{"formula": "CdInAlO4", "sg": "R3m", "case": "(11-20) surface, 8.3 Å film", "xc": "PBE+D3", "remark": "doubtful: it includes the strain energy of another functional's geometry", "surface energy [J/m2]": 1.14}
{"formula": "antifluorite Li₂Te", "sg": "Fm-3m", "case": "arsenic incorporated on the tellurium sublattice, 25% As", "xc": "DFT-LDA", "remark": "doubtful", "net spin moment of the cell [μB]": 0.463, "largest spin moment on one atom [μB]": 0.093}
{"formula": "O₈ScSi₂Ta", "sg": "I-4m2", "case": "germanium incorporated on the silicon sublattice (site 1 of 2), 1 in 6", "xc": "GGA-PBEsol", "substitution energy [eV]": 3.75}
{"formula": "(11-20)-oriented CdMgTe₃Zn surface", "sg": "P3m1", "case": "6.8 Å film", "xc": "PBE0@PBE", "electron affinity [eV]": 3.06}
{"formula": "CaMn2Ge2", "sg": "I4/mmm", "xc": "r2SCAN meta-GGA", "net magnetic moment [μB/atom]": 0.99}
{"formula": "C₃Ge₃Si₂", "sg": "R3m", "xc": "GFN1-xTB (tight binding)", "highest zone-centre vibration of the computed cell [cm⁻¹]": 604.5}
{"formula": "(10-10)-oriented hexagonal close-packed La surface", "case": "15.9 Å film", "xc": "DFT-LDA", "remark": "doubtful: the k-mesh, or the interpolation on it, may be too coarse", "density of states within about 0.2 eV of the Fermi level [states/eV per atom]": 1.787}
{"formula": "ordered GaSe₀.₅S₀.₅", "sg": "P-6m2", "case": "neutral sulfur antisite on the selenium site, 32-atom cell", "xc": "PBE+D3(BJ)", "mean outward shift of the defect site's first shell of neighbours [Å]": -0.032, "largest shift of a host atom [Å]": 0.032}
{"formula": "Br₃Zr", "sg": "P6₃/mcm", "case": "neutral interstitial boron atom, 24-atom cell, Zr-rich", "xc": "PBE+D3(BJ)", "formation energy [eV]": 3.61}
{"formula": "Co₄Si₃SnV₄", "sg": "P-43m", "xc": "GGA-PBE", "formation energy [eV/atom]": -0.42}
{"formula": "NbMoSe3Te", "sg": "P3m1", "case": "As substituting for Se (site 1 of 3), 1 in 12", "xc": "rev-vdW-DF2", "remark": "doubtful: the cells may differ in a second way, such as a distortion that only some of them made, so their differences needn't come from the stated change", "density of states within about 0.4 eV of the Fermi level [states/eV per atom]": 0.597}
{"formula": "GaAlAs2", "sg": "P1", "case": "Pb substituting for Al (site 1 of 3), 1 in 6", "xc": "PET-OMat-S (machine-learned potential)", "substitution energy [eV]": 1.77}